First-principles data

Crystal  Space group  System  Method  Result
body-centered cubic Nb (1 1 0) surface  -  6.9 Å film  LDA  mean distance to the nearest neighbour 2.762 Å; distance between the film's outermost nuclei 4.475 Å; shortest distance between two atoms 2.762 Å
AgP2BiSe6  R-3  sheet, 1 layer  r²SCAN+D3(BJ)  mean distance to the nearest neighbour 2.328 Å; height between the outermost atoms 3.587 Å; lattice constant a 6.666 Å
TaInSe2 (11-20) surface  #187  5.1 Å film  GGA-PBEsol  mean distance to the nearest neighbour 2.643 Å; distance between the film's outermost nuclei 3.822 Å; shortest distance between two atoms 2.494 Å
millerite (NiS)  -  (11-20) facet, 9.4 Å film  GGA-PBEsol  mean distance to the nearest neighbour 2.184 Å; distance between the film's outermost nuclei 8.051 Å; shortest distance between two atoms 2.164 Å
Fe5Co  Cmmm  (010) surface, 12.0 Å film  GGA-PBEsol  mean distance to the nearest neighbour 2.406 Å; distance between the film's outermost nuclei 9.891 Å; shortest distance between two atoms 2.393 Å
Cs2BrCl (11-20) surface  #166  10.0 Å film  GGA-PBEsol  mean distance to the nearest neighbour 3.372 Å; distance between the film's outermost nuclei 7.432 Å; shortest distance between two atoms 3.324 Å
dhcp Co (0001) surface  -  14.1 Å film  GGA-PBE  mean distance to the nearest neighbour 2.452 Å; distance between the film's outermost nuclei 12.06 Å; shortest distance between two atoms 2.431 Å
rock salt CsCl (0 0 1) surface  #225  14.2 Å film  GGA-PBE  mean distance to the nearest neighbour 3.497 Å; distance between the film's outermost nuclei 10.57 Å; shortest distance between two atoms 3.494 Å
Si2CGe (1 0 0) surface  #31  11.7 Å film  GGA-PBE  mean distance to the nearest neighbour 2.016 Å; distance between the film's outermost nuclei 11.61 Å; shortest distance between two atoms 1.791 Å
AgSe (1 1 0) surface  #216  10.3 Å film  GGA-PBEsol  mean distance to the nearest neighbour 2.508 Å; distance between the film's outermost nuclei 8.674 Å; shortest distance between two atoms 2.497 Å
Ni3Al4 (0 0 1) surface  #12  13.6 Å film  GGA-PBEsol  mean distance to the nearest neighbour 2.379 Å; distance between the film's outermost nuclei 11.92 Å; shortest distance between two atoms 2.333 Å
FeRu3  -  (0001)-oriented film, about 8 Å thick, with Pd for the outermost Fe  GGA-PBEsol  mean distance to the nearest neighbour 2.549 Å; height between the outermost atoms 6.536 Å; distance from a replaced site to the nearest atom of the rest of the film 2.644 Å
Ta2AsP (1 0 0) surface  #44  6.8 Å film  GGA-PBE  mean distance to the nearest neighbour 2.496 Å; distance between the film's outermost nuclei 5.444 Å; shortest distance between two atoms 2.375 Å
Hf2TiCN2  I4/mmm  (110) surface, 8.9 Å film  GGA-PBE  mean distance to the nearest neighbour 2.143 Å; distance between the film's outermost nuclei 6.776 Å; shortest distance between two atoms 2.030 Å
K5Cl3Br2 (1 0 0) surface  #12  13.3 Å film  r²SCAN  mean distance to the nearest neighbour 3.075 Å; distance between the film's outermost nuclei 13.11 Å; shortest distance between two atoms 2.920 Å
InScO3 (0 0 1) surface  #12  19.7 Å film  GGA-PBEsol  mean distance to the nearest neighbour 2.064 Å; distance between the film's outermost nuclei 17.45 Å; shortest distance between two atoms 1.978 Å
InAlN2 (1 1 0) surface  #122  6.6 Å film  LDA  mean distance to the nearest neighbour 1.886 Å; distance between the film's outermost nuclei 5.248 Å; shortest distance between two atoms 1.787 Å
Bi3SbTe6  Cm  sheet, 2 layers  PBE+D3(BJ)  mean distance to the nearest neighbour 3.062 Å; height between the outermost atoms 17.68 Å; mean spacing of the layers 10.14 Å
MgZn3O4 (11-20) surface  #156  6.6 Å film  GGA-PBE  mean distance to the nearest neighbour 1.927 Å; distance between the film's outermost nuclei 5.002 Å; shortest distance between two atoms 1.877 Å
Ge4H  -  sheet, with Br for the outermost H  GGA-PBEsol  mean distance to the nearest neighbour 2.402 Å; height between the outermost atoms 15.24 Å; distance from a replaced site to the nearest atom of the rest of the film 2.319 Å
VTaC2  -  (11-20)-oriented film, about 9 Å thick ({110} on the underlying cubic axes), with Hf for the outermost V  GGA-PBE  mean distance to the nearest neighbour 2.126 Å; height between the outermost atoms 7.841 Å; distance from a replaced site to the nearest atom of the rest of the film 2.188 Å
ZrSSe  #160  2D sheet, 1 layer  PBE+D3(BJ)  mean distance to the nearest neighbour 2.617 Å; height between the outermost atoms 3.262 Å; lattice constant a 3.597 Å
IrSbS (1 0 0) surface  #31  3.8 Å film  LDA  mean distance to the nearest neighbour 2.353 Å; distance between the film's outermost nuclei 2.779 Å; shortest distance between two atoms 2.237 Å
Sc2AlN3 (0 0 1) surface  #12  5.9 Å film  r²SCAN  mean distance to the nearest neighbour 1.952 Å; distance between the film's outermost nuclei 4.674 Å; shortest distance between two atoms 1.896 Å